First-principles data

crystal & system & functional & remark & spin multiplicity of the lowest electronic state \\
\hline
gaseous RuMeCl & name: chloro(methyl)ruthenium & ωB97M-V//ωB97X-D3(BJ) & a ground state's spin is unsure & 5 \\
gaseous CuO⁻ & anion of: copper monoxide & ωB97M-V//ωB97X-D3(BJ) & - & 1 \\
gaseous PS2⁺ & rearranged, cation of: phosphorus disulfide & ωB97M-V//ωB97X-D3(BJ) & - & 1 \\
gaseous NbI2⁺ & cation of: niobium diiodide & ωB97M-V//ωB97X-D3(BJ) & - & 3 \\